DFT results

r2SCAN meta-GGA predicts that W6Co6Si (R-3m) has a ρ_calc of 15.11 g/cc, a ΔE vs. competing phases of 31 meV atom⁻¹, an E_coh per atom of 6.28 eV/atom and an electronic density of states at the Fermi level N(E_F) of 0.59 per eV per atom.

r2SCAN+rVV10 gives umangite (Cu₃Se₂) (remark: the magnetic order is undecided) a magnetization M of 0.11 μ_B/atom.